Calculated properties

1. clean Si-Co-Si trilayer-terminated CoSi2(111), Cl atom (bonded to Zr; one of 2 alike) of intact adsorbed ZrCl4, coverage 0.91 per nm²: PBEsol ΔSCF on r2SCAN+rVV10 geometries (remark: not checked against measurements; at best metastable, as a reacted form is lower) core-level Cl 2p3/2 binding-energy shift (relative to Cl bonded to Zr in gaseous ZrCl4, after adding the adsorbate-free surface's work function) -2.64 eV
2. As2Se3 [C2/m], interstitial W: r2SCAN+rVV10 with HSE06 band edges (remark: a lower state may be missing; spin-orbit coupling matters here, and is left out; less sure for a partly filled d or f shell; a charge may not be stable; an unsure finite-size correction; this method missed its lab check) transition level above valence band (+5/+4) 0.03 eV, transition level below conduction band (+5/+4) 1.03 eV
3. polar orthorhombic (Pca21) Hf0.5Zr0.5O2 with Ga on 6.25% of the cation sites and compensating vacancies on 1.56% of the O sites, (001) film at -2% biaxial strain, one quasi-random Hf15Zr15Ga2O63 cell, uniform polarization reversal with oxygen crossing the cation planes, through Pbcm: HSE06 on r2SCAN+rVV10 geometries calculated band gap (at the transition state) 4.9 eV
4. cubic BaAl2 [Fd-3m], r2SCAN structure: HSE06 product ρλ of resistivity and mean free path (constant mean free path) 15.0 ×10⁻¹⁶ Ω m²